DFT results

a-In-Zn-O (cation ratio In:Zn = 1:2), Zn atom (bonded to 4 O; 2.83 Å from the defect) at interstitial H (charge -1; as a hydroxyl; nearest metals Zn at 2.5 Å, Zn at 2.7 Å, In at 2.8 Å, Zn at 2.8 Å and In at 3.1 Å) / HSE06 on r2SCAN geometries (remark: such values missed their lab check; a learned potential made the glass; it may ionize in a larger cell; metals trap two of the electrons, and in HSE06 such forms are almost never as stable as charge +1; includes a lasting rearrangement of the glass) / electric quadrupole interaction constant C_Q(⁶⁷Zn): -26.1 MHz
cleavage of the Sn–O bond by HF in water for the Sn(OH)3-OSn(OH)3 cluster model of SnO2, microsolvated by 6 extra waters, 1 mol/L etchant, metal binds the entering ligand first / PBE0-D3(BJ)/SMD//B3LYP-D4 (remark: this method missed its lab check; the vibrations don't confirm a saddle; includes the metal's uptake of water; the metal may hold too few waters; forms with a further bridge, which can be much lower, were left out) / Gibbs energy ΔG of the Sn–O bond-breaking transition state TS3 at 25 °C referenced to infinitely separated reactants: -71.6 kJ mol⁻¹
the reaction Ni(iPr-amd)2* → Ni(iPr-amd)* + iPr-amd* on Al-terminated NiAl(100), iPr-amd: N,N'-diisopropylacetamidinate / harmonic transition-state theory on r2SCAN+rVV10//rev-vdW-DF2 (remark: the same calculation in rev-vdW-DF2 missed its lab check on barriers; an adsorbed state has a lower form, perhaps behind a barrier; the path may rise further; only an estimate, as no saddle converged) / lg(k_fwd/s⁻¹) at 200 °C: 8.9 / lg(k_fwd/s⁻¹) at 300 °C: 9.5 / lg(k_fwd/s⁻¹) at 400 °C: 9.9
ZB gallium(III) arsenide, N in an interstitial position, ground-state configuration in each charge state / r2SCAN / relaxation volume in charge state -1 with the Fermi level at the valence band maximum: 11.0 Å³ / relaxation volume (charge state -1, electron reservoir at the CBM): -6.8 Å³ / biaxial strain coefficient of the defect formation energy ((001) plane, tensile positive), lowest value over all orientations, charge state -1, Fermi energy at the valence-band edge: -114 meV/% / max. slope of formation energy vs. (001) biaxial tensile strain across orientational variants of the defect, q = -1, E_F = VBM: 57 meV/% / strain derivative of the defect formation energy for uniaxial stress along [110] (tensile strain positive), charge state -1, E_F at the VBM, minimum over defect orientations: -65 meV/% / max. dE_f/dε over orientations (uniaxial stress ∥ [110], tensile ε > 0, q = -1, E_F = E_VBM): 51 meV/%